{"compound": "vacuum-separated ZrO2 (001) slab containing 8 cation layers and constructed from the monoclinic structure (space group P21/c)", "system": "no adsorbates", "method": "r2SCAN+rVV10", "remark": "not checked against measurements", "effective coordination number (ECN) in cation layer 1 from the surface, top and bottom averaged": 4.9, "effective coordination number (ECN) in cation layer 2 from the surface, top and bottom averaged": 6.3, "effective coordination number (ECN) in cation layer 3 from the surface, top and bottom averaged": 6.6, "effective coordination number (ECN) in cation layer 4 from the surface, top and bottom averaged": 6.6}
{"compound": "a free-standing (101) film of 6 cation layers cut from tetragonal (P42/nmc) HfO2", "system": "indexed on a 3.6 × 3.6 × 5.2 Å cell, bare", "method": "r2SCAN+rVV10", "remark": "not checked against measurements", "effective coordination number (ECN) in cation layer 1 from the surface, top and bottom averaged": 6.2, "effective coordination number (ECN) in cation layer 2 from the surface, top and bottom averaged": 7.0, "effective coordination number (ECN) in cation layer 3 from the surface, top and bottom averaged": 6.9}